First-principles data

| Formula | Space group | System | Functional | Remark | Result |
|---|---|---|---|---|---|
| m-hafnium(IV) oxide | - | substitutional La on the Hf site adjacent to an interstitial Li atom | DFT-HSE06 | some electrons of La_Hf–Li_i(-1) may be the host's own | total magnetisation (charge state -1) 1 μ_B |
| monoclinic zirconium(IV) oxide | P21/c | substitutional F on the O site adjacent to substitutional Sr on the Zr site | DFT-HSE06 | the host may rearrange around F_O–Sr_Zr(+2) | total magnetisation (charge state +2) 1 μ_B |
| alpha-quartz SiO2 | P3221 | interstitial O next to interstitial O | DFT-HSE06 | - | total magnetisation (charge state +1) 1 μ_B; total magnetisation (charge state 0) 2 μ_B; total magnetisation (charge state -1) 1 μ_B; total magnetisation (charge state -2) 0 μ_B |
| 4H-carborundum | - | C self-interstitial adjacent to a C self-interstitial | DFT-HSE06 | - | total magnetisation (charge state +2) 0 μ_B; total magnetisation (charge state +1) 1 μ_B; total magnetisation (charge state 0) 0 μ_B |